Simulation summary

formula & symmetry & system & functional & remark & result \\
\hline
RuO₂ & P4₂/mnm, tetragonal & rutile-type structure, shear on (010) along [001], other stresses relaxed & PBEsol & the same calculation in r2SCAN missed its lab check; in r2SCAN an instability sets in before the peak; the crystal gives way abruptly & ideal shear strength τ_max (first peak of true stress vs. strain) 28.0 GPa \\
Al3Sc & Pm-3m & L12 structure, under a constant hydrostatic pressure of 4 GPa, in shear on (111) along [11-2], other stresses relaxed, stress and strain counted from the hydrostatic state & r2SCAN & not checked against measurements & ideal shear strength τ_max (first peak of true stress vs. strain) 8.21 GPa; engineering shear strain at peak shear stress 19.8 % \\
Ti₂AlN & P6₃/mmc, hexagonal & MAX phase, shear system (0001)[11̄00], all other stress components held at zero & r2SCAN & this method missed its lab check & ideal shear strength τ_max (first peak of true stress vs. strain) 12.7 GPa; τ_ideal/G 0.091 \\
AlAs & F-43m & in shear on (110) along [1-10], other stresses relaxed & RPBE & the same calculation in r2SCAN missed its lab check; another distortion may set in much earlier & ideal shear strength τ_max (first peak of true stress vs. strain) 6.59 GPa \\
Ni₂Si & Pnma, orthorhombic & Co₂Si structure with b < a < c, sheared on the (010) plane in the [001] direction, remaining stresses relaxed to zero & RPBE & the same calculation in r2SCAN missed its lab check & ideal shear strength τ_max (first peak of true stress vs. strain) 5.45 GPa \\